First-principles data

Ir5Nb3 (Cmmm) / r2SCAN / states at the Fermi level 0.62 per eV per atom